Computed values

the Ca4FeN4 (0 1 1) surface (Ibca, no. 73) (terminated by N over a half layer of N, Ca, Fe, Ca, Ca, 2 N, 2 Ca and N) was studied in r2SCAN, where its surface energy equals 1.10 J/m².

A random alloy of SrGa0.4Al3.6O7 (C2/c) was studied in HSE06, where its calculated E_gap equals 5.40 eV.

Within r²SCAN+rVV10 with HSE06 band edges, a N atom occupying a Te lattice site in CuIn3P2Te2 (P-4m2, no. 115) (remark: further charges may be stable) is found to have a transition level ε(0/1−) measured from the VBM of 0.33 eV and a transition level ε(0/1−) measured down from the CBM of 0.48 eV.

The (001) surface of Ca4N2S (Cmcm) (ending in CaS over Ca, from the bulk band edges) was studied in r2SCAN, where its electron affinity equals 1.40 eV.